## C49 TiSi2 (Cmcm), (110) top surface, current in that plane and perpendicular to [001], single crystal with fully diffuse surfaces
r2SCAN + a Boltzmann size-effect model results
remark: not checked against measurements; its bulk resistivity comes from a calculation that missed its lab check
film resistivity ρ at t = 5 nm, T = 295 K: 75.8 uOhm cm
film resistivity ρ at t = 10 nm, T = 295 K: 56.6 uOhm cm
film resistivity ρ at t = 20 nm, T = 295 K: 46.0 uOhm cm

## a-Al<sub>2</sub>O<sub>3</sub> (7.2 OH/nm²), C atom (bonded to 2 C and N) of intact adsorbed aniline, surface coverage 0.90 nm⁻²
HSE06 ΔSCF on r2SCAN+rVV10 geometries results
remark: not checked against measurements; one small patch, and a learned potential made the glass; the surface is metastable, as it has a lower form
C 1s core-level shift relative to C bonded to N and 2 C in gas-phase aniline: 0.20 eV

## a-InGaZnO (In:Ga:Zn = 3:1:2), In atom (bonded to 5 O at 2.09 to 2.19 Å), undefected host, quenched structure no. 7
HSE06 on r2SCAN geometries results
remark: such values missed their lab check, which had only other elements; a learned potential made the glass
¹¹⁵In quadrupolar coupling constant C_Q: -182 MHz

## AuCd-type PtMo
r2SCAN + spin-orbit coupling results
remark: not checked against measurements
Sharvin conductance per unit area through the (111) plane: 0.823 ×10¹⁵ S/m²
⟨G/A⟩ in the ballistic limit, averaged over all plane normals: 0.731 ×10¹⁵ S/m²

## trisilylamine adsorbed on bare Ge(100), with buckled dimers (p(2×2)), coverage 0.78 per nm², intact
HSE06-D3//r2SCAN+rVV10 results
remark: the same calculation in r2SCAN+rVV10 missed its lab check; at best metastable, as a reacted form is lower in r2SCAN+rVV10
energy of adsorption, negative when adsorption is favorable: -1.11 eV

## otherwise H-covered Si(001)-2×1, reaction Ge2H6(g) → Ge2H5* + H* (dissociative adsorption; Ge2H5 goes to the Ge atom and H to the Si atom) at the two atoms of one dimer (bare Si and bare Ge), 2.36 nm² cell
transition-state theory on ωB97M-V//r2SCAN+rVV10 results
remark: r2SCAN+rVV10 missed its lab check on barriers
log k (base 10, s⁻¹) referenced to the adsorbed state, T = 800 °C: 10.4
log k (base 10, s⁻¹) referenced to the adsorbed state, T = 1000 °C: 10.7

## gaseous [(Cu(iPr-amd))2]⁺, doublet, cation of: (N,N'-diisopropylacetamidinato)copper dimer
ωB97X-D3(BJ) results
least positive copper partial atomic charge (Hirshfeld): 0.49 e
highest Hirshfeld charge on any Cu atom: 0.50 e
Hirshfeld charge on each N,N'-diisopropylacetamidinato ligand: 0.00 e
min. Hirshfeld spin on one Cu atom: 0.41
highest Hirshfeld atomic spin density on any Cu atom: 0.42
Hirshfeld spin population on each N,N'-diisopropylacetamidinato ligand: 0.09

## gaseous Zr(NEt2)4⁺, doublet, cation of: tetrakis(diethylamido)zirconium
ωB97X-D3(BJ) results
zero-point energy correction: 15.222 eV

## amorphous SiO2 with 4.1 OH per nm², reaction OH* + MeSH → SMe* + H2O (MeSH = methanethiol), 1.45 nm² cell
ωB97M-V//r2SCAN+rVV10 results
remark: r2SCAN+rVV10 missed its lab check on barriers; one patch of a glass that a learned potential made; the reference surface relaxed to a lower form; the slab has a lower form
ΔE<sub>TS</sub> (vs. separated reactants): 1.35 eV

## the gas-phase dissociative ionization e⁻ + Ir(NH2)2 → Ir(NH2) + NH2⁺ + 2 e⁻
ωB97M-V//ωB97X-D3(BJ) results
remark: not checked against measurements
minimum energy thermochemically required for the reaction at 0 K: 14.70 eV

## Ru(tmm)(CO)3 adsorbed on Al-terminated RuAl(100), tmm: trimethylenemethane
detailed balance with unit sticking on rev-vdW-DF2 results
remark: this method missed its lab check on binding energies
log10 of the desorption rate constant in s⁻¹ at 200 °C: 1.8
log10 of the desorption rate constant in s⁻¹ at 300 °C: 4.6
log10 of the desorption rate constant in s⁻¹ at 400 °C: 6.5

## gas-phase dissociative ionization e⁻ + FeCpCl → FeCp + Cl⁺ + 2 e⁻
PBE0-D3(BJ)//ωB97X-D3(BJ) results
remark: not checked against measurements; a ground state's spin is unsure
minimum energy thermochemically required for the reaction at 0 K: 17.70 eV